Simulation summary

ordered Sn$_{0.5}$Si$_{0.5}$O$_{2}$ (#82), -3.6% strain along [001], no Poisson relaxation / GGA-PBEsol / theoretical band gap E$_{g}$ 3.25 eV